Computed values

Compound & Space group & Theory & Lowest optical phonon at the zone centre (negative if imaginary) [cm⁻¹] \\
\hline
PtNb$_{4}$ & C2/m, No. 12 & SevenNet-0 (machine-learned potential) & 66.04 \\